DFT results

rhombohedral NaMg4P3 (R-3m), Cu_i by r²SCAN -> net cell magnetic moment change ΔM for one added Cu atom 0.00 μB
rhombohedral NaPrSe2 (R-3m), Cu_i by r2SCAN+rVV10 (remark: 4f moments left out) -> net cell magnetic moment change ΔM for one added Cu atom 0.00 μB